Calculated properties

K<sub>2</sub>NaN<sub>9</sub> (potassium sodium nitride) [#12] / AM05 / atomic volume: 19.1 Å^3/atom
Sb<sub>2</sub>Al<sub>2</sub>N<sub>3</sub>P [#156] / r2SCAN meta-GGA / DOS within ~0.2 eV of E<sub>F</sub>: 0.328 states/eV per atom
GaBNP [#156] / PET-OMAD-S (machine-learned potential) / atomic volume: 11.8 Å^3/atom
CsAu [Fm-3m] / HSE06 hybrid DFT / calculated bandgap energy: 2.65 eV; vs experiment: CsAu (CsCl type, Pm-3m): optical gap = 2.6 eV (298 K)
ZnAg3Zr4Bi4 [I4mm] / PET-OMat-S (machine-learned potential) / atomic volume: 23.8 Å^3/atom
Ba<sub>2</sub>CaB<sub>2</sub>Se<sub>5</sub>S [#1] / HSE06 hybrid DFT / atomic volume: 27.2 Å^3/atom
BeAlSiPN2 [Cc] / r2SCAN meta-GGA / calculated bandgap energy: 1.78 eV
In4S4TeSe [Imm2] / DFT-LDA / CBM effective mass: 0.20 m_0